Calculated properties

According to RPBE on r²SCAN+rVV10 geometries, a wurtzite Al$_{0.67}$Sc$_{0.33}$N(0001) capacitor with short-circuited W(110) electrodes (8 cation planes thick, ordered alloy with zigzag chains of the rarer cation, bcc W strained to fit the film, abrupt single-domain model, with 1/3 N added for each outermost cation at its top interface, polarized toward the top interface) (remark: not checked against measurements; includes any change in the interface's reconstruction) has an energy change from the stoichiometric interface (relative to N2 at 0 K, uncorrected) of -1.57 eV per N added.